LaVO4 (space group P21/c) by DFT-r2SCAN → F_vib including zero-point energy at 50 K 69 meV atom⁻¹, F_vib including zero-point energy at 100 K 67 meV atom⁻¹, F_vib including zero-point energy at 200 K 56 meV atom⁻¹, F_vib including zero-point energy at 298 K 37 meV atom⁻¹, F_vib including zero-point energy at 600 K -55 meV atom⁻¹, F_vib including zero-point energy at 1000 K -233 meV atom⁻¹
Ce4N2Se3 (space group C2/c), at a temperature of 600 K by DFT-r2SCAN → median mean free path of heat carriers 13 nm, v_median of heat-carrying phonons 2.1 km/s, median lifetime of heat-carrying phonons 5.2 ps
NaNbSe2 (space group P6_3/mmc) by DFT-r2SCAN → optical permittivity ε_opt 11.7, lattice contribution to the permittivity ε_latt 1.61, refr. index 3.42, refractive index anisotropy (Δn) 1.360, below-bandgap Fresnel reflectance 0.300, electronic part of the polarisability (αel) 15.2 Å³ per formula unit
MgGe2O5 (space group C2/c), electrons in the conduction band by HSE06 + spin-orbit coupling → maximum power factor per unit relaxation time (PF/τ) at 300 K 2.3 ×10¹⁰ W/(m K² s), maximum power factor per unit relaxation time (PF/τ) at 600 K 6.6 ×10¹⁰ W/(m K² s), maximum power factor per unit relaxation time (PF/τ) at 900 K 12 ×10¹⁰ W/(m K² s)